Calculated properties

When the reaction NH* → H* + N* on Ni-terminated δ-Ni2Si(100) (axes b < a < c) is calculated with r2SCAN+rVV10//rev-vdW-DF2 (remark: not checked against measurements), the ΔE_rxn (species adsorbed separately) is 0.51 eV.